Computed values

compound & space group & case & functional & largest lasting moment of a d shell in the paramagnet [μB] & largest instantaneous moment of a d shell [μB] \\
\hline
Ga2Pt2FeMnTi2 & P-4m2 & Cr(Mn) center, 1 in 4 & PBEsol+DMFT & 1.114 & 1.927 \\